* Al2ZrZn3Ir6 in Immm, biaxial ε_∥ = +0.75%, (100) plane: GGA-PBEsol DOS near E_F (about ±0.4 eV) 0.246 states/eV per atom, E_strained − E_unstrained 2.044 meV per atom, direction-averaged in-plane stress σ_ip (positive for tension) 3.021 GPa
* Al3Ni6TiTa2 in Immm: r²SCAN DOS near E_F (about ±0.4 eV) 0.665 states/eV per atom, ω_max(Γ) of the simulation cell 330.3 1/cm, ΔH_mix relative to TiNi2Al (Fm-3m) and TaNi2Al (Fm-3m) 0.332 meV per atom
* ZnPd2V in Fmmm: r²SCAN DOS near E_F (about ±0.4 eV) 0.664 states/eV per atom, ω_max(Γ) of the simulation cell 242.9 1/cm, largest on-site spin moment 2.149 μ_B
* Ge5Si3C6 in Cm: r²SCAN DOS near E_F (about ±0.4 eV) 0.098 states/eV per atom
* AlTa5 in Cmmm: r2SCAN+rVV10 DOS near E_F (about ±0.4 eV) 0.910 states/eV per atom
* Ga2In2SbAs3 in P4mm: r²SCAN DOS near E_F (about ±0.4 eV) 0.342 states/eV per atom, ω_max(Γ) of the simulation cell 241.0 1/cm
* Ir6FeNb in P-6m2: GGA-PBEsol (remark: not the ground state) DOS near E_F (about ±0.4 eV) 0.769 states/eV per atom, spin polarization around the Fermi energy 24.95 %, Voigt–Reuss–Hill shear modulus 170.6 GPa, Hill Young's modulus E_H 435.8 GPa, ω_max(Γ) of the simulation cell 228.5 1/cm, largest on-site spin moment 2.529 μ_B
* BiY4La4Sb3 in I4mm: r2SCAN+SOC DOS near E_F (about ±0.4 eV) 0.901 states/eV per atom, ΔH_mix relative to LaYBi (P4/nmm) and LaYSb (P4/nmm) 1.008 meV per atom